Calculated properties

Within GGA-PBEsol, a (110) slab of Fe2NiGa inverse Heusler alloy (4.0 Å thick film) (remark: doubtful) is found to have an average DOS within approximately ±0.2 eV of the Fermi level of 1.048 states/eV per atom and a spin polarisation of the electronic states near the Fermi level of -45.77 %.
Within rMS-RPBEl, a (11-20) slab of TiNbCAs (space group P-6m2) (8.1 Å thick film) (remark: doubtful: it includes the strain energy of another functional's geometry) is found to have a γ_surf of 2.23 J/m2.
A (11-20) slab of Pb2CdSnTe4 (space group R3m) (8.9 Å thick film) was studied in HSE, where its average nearest-neighbor distance equals 2.949 Å, its film thickness measured between the outermost atomic centers equals 7.558 Å and its min. internuclear distance equals 2.832 Å.
Mn substituting for Ni in Pt2NiZn (space group P4/mmm) (1 in 8) was studied in GGA-PBEsol (remark: doubtful), where its average DOS within approximately ±0.4 eV of the Fermi level equals 0.845 states/eV per atom, its spin polarisation of the electronic states near the Fermi level equals 17.64 %, its total spin magnetic moment of the cell equals 0.440 μB and its largest on-site spin moment equals 3.520 μB.
Within GGA-PBEsol, Sr4PbSe5 (space group I4/m) is found to have a C13 of 14.68 GPa, a C33 of 113.0 GPa, a C44 of 19.04 GPa, a Hill-averaged Poisson ratio of 0.252, a longitudinal wave speed c_L in a polycrystal of 3.967 km/s and a polycrystalline shear wave velocity of 2.286 km/s.
A neutral vacant Au site in Rb4AuICl2 (space group P2/m) (supercell size: 32 atoms) was studied in GGA-PBEsol, where its theoretical width of the largest electronic gap close to E_F equals 2.875 eV and its theoretical ε(lowest unoccupied) − ε(highest occupied) equals 0.222 eV.
Within SevenNet-0 (machine-learned potential), a Rb-on-Cs substitution in Cs2MgSnTe4 (space group I-42m) (1-in-8 replacement) is found to have a substitution energy of 0.10 eV.
Within GGA-PBEsol, a neutral vacant Pt site (5-fold site) in Sr2Pt3AuGe4 (space group P-4m2) (supercell size: 30 atoms) is found to have an average DOS within approximately ±0.4 eV of the Fermi level of 0.447 states/eV per atom.
Within BLYP, a (10-10) slab of La4Au2Ag3 (space group P-3m1) (8.8 Å thick film) is found to have an average DOS within approximately ±0.2 eV of the Fermi level of 0.915 states/eV per atom.
Within r2SCAN-L, the (010) surface of Cd3S2Te (space group Fdd2) (12.8 Å film) is found to have an electron affinity of 4.19 eV.
Within TM, YCoAl5 (space group P4/mmm) is found to have an average DOS within approximately ±0.4 eV of the Fermi level of 0.316 states/eV per atom.
CsK4H5 (space group C2/m) was studied in GAM, where its electron band mass equals 0.60 m0.
A S-on-Br substitution (4-fold site) in Cs2Li3Br5 (space group C2/m) (1-in-15 replacement) was studied in r2SCAN+D3(BJ) (remark: doubtful: it includes the strain energy of another functional's geometry), where its substitution energy equals 2.90 eV.
Ti3Zn2Ga (space group P4/mmm) was studied in r2SCAN+D3(BJ)+SOC, where its theoretical band gap equals 0.00 eV.
A (11-20) slab of SrPtPoO6 (space group P312) (8.1 Å thick film) was studied in HSE, where its theoretical band gap equals 1.33 eV.
Within mBEEF, a neutral Cu interstitial in La2AuCu2 (space group P4/mbm) (supercell size: 30 atoms) is found to have an average DOS within approximately ±0.4 eV of the Fermi level of 0.708 states/eV per atom.
Within PBEsol+SOC, VPd2Ag (space group P4/mmm) is found to have an average DOS within approximately ±0.2 eV of the Fermi level of 0.945 states/eV per atom.
A neutral Zn interstitial in Zr4ZnO2 (space group P21/m) (28-atom supercell, elemental reference states) was studied in HSE (remark: doubtful: it includes the strain energy of another functional's geometry), where its formation energy equals 3.83 eV.
A neutral vacant Sn site (next to 4 Mg and 8 Sn) in MgSn2 (space group R32) (supercell size: 24 atoms) was studied in GGA-PBEsol, where its average nearest-neighbor outward relaxation at the defect site equals -0.067 Å and its maximum change in position of a host atom equals 0.131 Å.
Within GGA-PBEsol, the (001) surface of V2Ru (space group Cmcm) (4.2 Å film) is found to have a γ_surf of 2.90 J/m2.
MgHfAgZn (space group F-43m) was studied in r²SCAN (remark: doubtful), where its average DOS within approximately ±0.4 eV of the Fermi level equals 0.367 states/eV per atom.
Within r2SCAN-L, Bi substituting for Ge in Ni9Ge2As (space group P4/mmm) (1 in 8) (remark: doubtful: the average over energy may be far from the value at the Fermi level itself, and can even change the other way) is found to have an average DOS within approximately ±0.4 eV of the Fermi level of 0.697 states/eV per atom.
The (010) surface of CaYO4 (space group Cm) (3.7 Å film) was studied in r²SCAN, where its γ_surf equals 1.05 J/m2.
VCo3Ga2 (space group P4/mmm) was studied in r²SCAN, where its cell parameter a equals 2.709 Å, its lattice parameter c equals 9.396 Å, its density equals 8.843 g/cm3, its average nearest-neighbor distance equals 2.465 Å and its min. internuclear distance equals 2.455 Å.
CaNi3CuB (space group P6/mmm) was studied in HSE, where its average DOS within approximately ±0.4 eV of the Fermi level equals 0.239 states/eV per atom.
The (100) surface of KSnBr3 (space group Cmcm) (8.6 Å film) was studied in HSE (remark: doubtful: it includes the strain energy of another functional's geometry), where its γ_surf equals 0.12 J/m2.
Within GGA-PBEsol, Li2WPd9 (space group P4/mmm) is found to have an average DOS within approximately ±0.4 eV of the Fermi level of 0.812 states/eV per atom.
Cu5Pt3Ni6 (space group Cm) was studied in r²SCAN (remark: doubtful), where its formation energy from the elements equals -0.01 eV/atom.
Po4S5O3 (space group P-43m) was studied in rSCAN (remark: doubtful: it includes the strain energy of another functional's geometry), where its excess enthalpy over a mechanical mixture of Fm-3m PoO2 and Fm-3m PoS2 equals 314.3 meV/atom.
Ni4ZnAl3 (space group P4/mmm) was studied in HSE, where its theoretical band gap equals 0.00 eV.
The (100) surface of Pt2CuGa (space group I4/mmm) (4.0 Å film) was studied in r²SCAN, where its work function Φ equals 5.04 eV.
Within r²SCAN, neutral In on the Se site (next to 1 Ge and 3 In) in SnGeIn4Se8 (space group R3m) (supercell size: 28 atoms) is found to have an average DOS within approximately ±0.4 eV of the Fermi level of 0.239 states/eV per atom.